First-principles data

Q: What does r2SCAN+rVV10 give for NH2 on Si(110) terminated by one H atom per surface Si atom (coverage 0.80 per nm², intact) (remark: at best metastable, as a reacted form is lower in r2SCAN+rVV10; a bond of the surface opens)?
A: The adsorption-induced deformation energy of the surface is 2.19 eV, the adsorbate distortion energy is 0.02 eV, the interaction energy between the distorted adsorbate and distorted surface is -3.60 eV, the nonlocal dispersion contribution to the adsorption energy is -0.12 eV, the change in zero-point energy upon adsorption is 0.20 eV and the largest harmonic wavenumber of the adsorbed species is 3494 cm^-1.

Task: estimate the r2SCAN+rVV10 result for the band of the N-H stretch of NH bonded to Al and Hf (one mode per cell) at the reacting site after the step N-H* + Hf(NMe2)4 → N-Hf(NMe2)3* + HNMe2 on AlN(10-10) with NH2 and H coadsorbed one per site on all first-layer Al and N atoms respectively (0.9 nm² cell) (remark: noisy force constants; the product may have lower forms).
Answer: Cartesian force constant of the bonded pair projected onto the bond axis 38.2 eV/Å²

Q: What does scalar-relativistic r2SCAN give for a pair of neutral Sc and Ir atoms in vacuum (lowest electronic state found, the interaction energy over the bare nuclei's repulsion) (remark: not checked against measurements; lacks spin-orbit coupling, which matters here)?
A: The screening function of the repulsive pair potential at 1 Å is 0.00572, the screening function of the repulsive pair potential at 1.1 Å is 0.00373, the screening function of the repulsive pair potential at 1.2 Å is 0.00235, the screening function of the repulsive pair potential at 1.3 Å is 0.00138, the screening function of the repulsive pair potential at 1.4 Å is 0.000712 and the screening function of the repulsive pair potential at 1.5 Å is 0.000256.

Q: What does DD-RSH-CAM give for an interstitial ruthenium atom (Ru_i) in rutile TiO2 (P42/mnm, #136) (remark: a lower state may be missing; a further charge may be stable; this method missed its lab check)?
A: The highest stable defect charge state is 6 e and the lowest stable net charge is 0.00 e.

Q: What does HSE06 on r2SCAN geometries give for an O atom (bonded to 1 In, 1 Ga and 2 Zn at 1.85 to 2.17 Å) in InGaZnO4 in the amorphous state (defect-free, quenched sample 2) (remark: such values missed their lab check; a learned potential made the glass)?
A: The electric quadrupole coupling constant C_Q of the O-17 nucleus is -2.02 MHz.

Q: What does r2SCAN-D4/SMD//B3LYP-D4 give for aqueous-phase scission of the indium–phosphorus bond in In(OH)2(H2O)-PH2 (a molecular model for InP) by HCl (3 further explicit waters, etchant at 1 mol/L, its parts already together, a path on which the metal first binds the new group) (remark: this method missed its lab check; includes the metal's uptake of water; the metal may hold too few waters)?
A: The ΔG of the product complex vs. separated reactants (25 °C) is -38.8 kJ/mol.

Task: estimate the PBEsol on HSE06 geometries result for a vacancy–boron defect pair (V_O–B_Si) in sinoite (Si2N2O) (charge 0, spin 1/2, about C1 symmetry, nucleus: O with 2 Si at 1.62 Å, 3.71 Å from the atom with the most spin).
Answer: ¹⁷O isotropic hyperfine coupling constant -5.72 MHz, anisotropic part b of the ¹⁷O hyperfine interaction (A∥ = a_iso + 2b) -0.43 MHz, ¹⁷O quadrupole coupling constant -5.03 MHz and spin-up minus spin-down electron count in the atom's Voronoi cell 0.004 electrons

Q: What does LAK with a full core hole on r2SCAN geometries give for an O atom (neighbours In at 2.10 Å (which has 6 O), In at 2.19 Å (6 O), In at 2.19 Å (6 O)) in amorphous In2O3 (defect-free, quenched sample 4, 1 eV broadening, energy scale calibrated to ZnO's measured peak) (remark: such values missed their lab check; a learned potential made the glass)?
A: The energy of the 5th of 5 peaks in the oxygen K-edge X-ray absorption spectrum is 547.0 eV.

Task: estimate the r2SCAN+rVV10 result for SiH3(OH)/hydroxylated α-Al2O3(0001), bridging OH density 15.3 nm⁻² (coverage 0.73 per nm², intact).
Answer: adsorption-induced deformation energy of the surface 0.08 eV, adsorbate distortion energy 0.10 eV, interaction energy between the distorted adsorbate and distorted surface -1.02 eV, nonlocal dispersion contribution to the adsorption energy -0.19 eV, change in zero-point energy upon adsorption 0.05 eV and largest harmonic wavenumber of the adsorbed species 2764 cm^-1

Task: estimate the HSE06 on r2SCAN geometries result for an O atom (bonded to 1 In and 2 Zn; to 2 In and 2 Zn without the defect; 3.23 Å from the defect) at interstitial H (charge -1; as a hydroxyl; nearest metals Zn at 2.7 Å, In at 2.8 Å, In at 2.8 Å, In at 2.8 Å and Zn at 2.9 Å) in amorphous oxide with a metal composition of In:Ga:Zn = 5:1:3 (remark: such values missed their lab check; a learned potential made the glass; it may ionize in a larger cell; metals trap two of the electrons, and in HSE06 such forms are almost never as stable as charge +1; includes a lasting rearrangement of the glass; the sign means little, as η is near 1).
Answer: electric quadrupole coupling constant C_Q of the O-17 nucleus 4.21 MHz

Task: estimate the r2SCAN with HSE06 band edges result for vanadium on the lanthanum site in hexagonal La2O3 (in the growth that favours it most, with chemical potentials relative to the elements of -0.01 eV for V and -1.91 eV for La) (remark: not checked against measurements).
Answer: defect formation energy at mid-gap 0.84 eV

Task: estimate the RPBE on rescaled PBEsol geometries result for the (3 3 -1) facet of NiAl (Pm-3m, #221) (unreconstructed, vicinal to (110), second lowest-energy edge termination in PBEsol at midway chemical potentials, whose least coordinated atom is Ni with 7 neighbours, with 0.5 fewer Al atoms per period than the crystal and its terraces would have) (remark: not checked against measurements).
Answer: work function Φ 4.5 eV

Q: What does r2SCAN+rVV10 give for t-ZrO2 (P42/nmc) (clamped to the polar phase's (001) plane at -2% biaxial strain, in its own lowest orientation) (remark: this method missed its lab check)?
A: The energy referenced to the polar Pca21 film is 18.0 meV per formula unit.

Task: estimate the HISS result for cobalt on the gallium site (Co_Ga) in GaN (net spin 5 μB at charge +1 and 4 μB at charge 0).
Answer: offset ΔQ of the potential energy curve minima for charge states +1 and 0 0.95 amu^½ Å and ΔR_max between charge states +1 and 0 0.05 Å

Q: What does optB88-vdW//rev-vdW-DF2 give for CH3F adspecies on the Al termination of CuAl2(001) (theta phase) (remark: the same calculation in rev-vdW-DF2 missed its lab check on binding energies)?
A: The ΔG_ads (harmonic approximation, 200 °C, 10 Pa) is 0.73 eV, the ΔG_ads (harmonic approximation, 300 °C, 10 Pa) is 0.92 eV and the ΔG_ads (harmonic approximation, 400 °C, 10 Pa) is 1.12 eV.

Q: What does rev-vdW-DF2 give for SiCH3* + H* → CH4* + Si* on TaSi2 (10-12), Si-terminated surface (remark: this method missed its lab check)?
A: The transition-state energy relative to the separately adsorbed reactants is 2.23 eV.

Q: What does LC-ωPBE-D3(BJ)/SMD//B3LYP-D4 give for the Si–H bond-breaking reaction of Si(OH)F2-H with HF in water (3 further explicit waters, etchant at 1 mol/L, an alternative to the lowest path found, associative path) (remark: this method missed its lab check)?
A: The Gibbs free energy barrier at 25 °C (largest rise from the reactants or any preceding minimum) is 72.2 kJ/mol.

Task: estimate the harmonic transition-state theory on RPBE//rev-vdW-DF2 result for the reaction CH3CC* + O* → CH2CC* + OH* on Ru(0001).
Answer: log10 of the site-normalized forward rate constant in s⁻¹ at unit coverages, 200 °C -3.2, log10 of the site-normalized forward rate constant in s⁻¹ at unit coverages, 300 °C -0.5, log10 of the site-normalized forward rate constant in s⁻¹ at unit coverages, 400 °C 1.4 and log10 of the reverse rate coefficient in s⁻¹ per surface site at 300 °C, for unit coverages of the reacting species 7.8

Task: estimate the HSE06 ΔSCF on r2SCAN+rVV10 geometries result for a C atom (in C7H19HfN2O; bonded to 3 H and N; 3.9 Å above the adsorbate-free surface's top heavy atom) of the adsorbed product of the step O-Hf(NEtMe)3* + MeOH → O-Hf(NEtMe)2(OMe)* + HNEtMe (earlier: Hf(NEtMe)4 binds at O-H and loses NEtMe as HNEtMe) on α-cristobalite SiO2 (101) with silanol number αOH = 4.9 nm⁻² (single silanols) (coverage 0.61 per nm²) (remark: not checked against measurements; the product may have lower forms).
Answer: C 1s binding energy shift vs. C bound to 3 H and N in gaseous TEMAH -0.16 eV

Task: estimate the r2SCAN+rVV10 result for the reaction MoCl5 → MoCl4* + Cl* at a full inhibitor layer of p-toluidine (bound by toluidine → C7H8N* + ½ H2; 2.0 per nm²) on clean (110) surface of tungsten (1.48 nm² cell) (remark: the inhibitors move aside, over an unknown barrier).
Answer: transition-state Mo–Cl distance (reacting atoms) 2.89 Å, transition-state Mo–W distance (reacting atoms) 3.45 Å and transition-state Cl–W distance (reacting atoms) 2.41 Å

Task: estimate the DD-PBE0 on HSE06 geometries result for nickel on the silicon site (Ni_Si) in 4H-SiC (P63mc, #186) (4H polytype, charge -1, spin 3/2, on the hexagonal site of Si, about C3v symmetry, nucleus: C with 4 Si at 1.88 to 1.89 Å, 4.75 Å from the atom with the most spin, mean of 3 alike).
Answer: isotropic ¹³C hyperfine coupling constant 3.56 MHz, dipolar part of the ¹³C hyperfine interaction, (A∥ − A_iso)/2 0.74 MHz and spin-up minus spin-down electron count in the atom's Voronoi cell 0.018 electrons

Task: estimate the r2SCAN meta-GGA result for an O atom (bonded to 2 In and 1 Zn; 3.78 Å from the defect) at an O vacancy (charge 0; the missing O was bonded to 3 In; nearest metals In at 1.6 Å, In at 2.0 Å, In at 2.3 Å, In at 3.6 Å and In at 3.6 Å) in indium zinc oxide (amorphous, 2 In per 1 Zn) (remark: such values missed their lab check; a learned potential made the glass; it may ionize in a larger cell).
Answer: electric quadrupole coupling constant C_Q of the O-17 nucleus 5.05 MHz and electric-field-gradient (EFG) asymmetry η 0.48

Task: estimate the optB88-vdW//rev-vdW-DF2 result for the reaction Mo(NH3)(Cp)* → Mo(Cp)* + NH3* on Mo/N-terminated β-Mo2N(001) (remark: this method puts whole depositions too far uphill; the program warned about an electronic state).
Answer: ΔE of reaction with adsorbates at infinite separation -0.74 eV

Task: estimate the LAK + Boltzmann transport with a constant relaxation time result for LiIr (P-6m2, #187) (r2SCAN structure) (remark: the same calculation in r2SCAN missed its lab check on Hall coefficients for a constant mean free path; so anisotropic that a polycrystal's value can lie far from the mean; numerically unsure, as it hardly conducts in one direction).
Answer: ordinary Hall effect (OHE) coefficient in a weak a-axis magnetic field at 295 K (negative for electrons) 4.74 ×10⁻¹⁰ m³/C, low-field ordinary Hall coefficient RH at 295 K for B ∥ c 1.68 ×10⁻¹⁰ m³/C and directionally averaged low-field Hall coefficient R0 at T = 295 K 3.72 ×10⁻¹⁰ m³/C